crystal, space group, functional, volume per atom [Å³ per atom]
tetragonal SrMnSbF, P4/nmm, DFT-r2SCAN, 22
triclinic Mg₅I₂O₁₂, P1, DFT-r2SCAN, 11
hexagonal LaZrGe₃ (lanthanum zirconium germanide), P6₃/mmc, DFT-r2SCAN, 22
monoclinic ScV(PO₄)₂, C2/m, r2SCAN+U, 11
monoclinic Sr₂TbPaO₆ (strontium terbium protactinium oxide), P2₁/c, DFT-r2SCAN, 16
orthorhombic RbBeMnS₃ (rubidium beryllium manganese sulfide), Cmcm, DFT-r2SCAN, 21
K6NiBr8, Fm-3m, r2SCAN+U+rVV10, 35
orthorhombic Ag₂ZnAl intermetallic, Imm2, DFT-r2SCAN, 16